DFT results

Formula	Space group	Theory	Theoretical lowest direct band-gap energy E_dir [eV]
AlAuSeTe	No. 24	DD-r2SCANH	1.302